Calculated properties

Au2Al (010) surface (Cmc21, #36), film thickness 17.7 Å by r²SCAN+D3(BJ) → electronic density of states near the Fermi level (within about 0.2 eV) 0.284 states/eV per atom
BaPd4BiP2 (P4/mmm), As substituting for Bi, 1 in 4 by rMS-RPBEl (remark: doubtful: it includes the strain energy of another functional's geometry) → substitution energy E_sub -0.17 eV
hexagonal yttrium sesquioxide (P-3m1, #164), H incorporated on the O sublattice (6-fold site), with 3.7% hydrogen by OFR2 → net μ_spin per cell 1 μB, maximum local spin moment 0.090 μB
Ge2Sn2SeSTe2 (Pm, #6) by HSE06 (remark: doubtful: it includes the strain energy of another functional's geometry) → mixing energy relative to GeSnSTe and GeSnSeTe in the R3m structure -1.101 meV atom⁻¹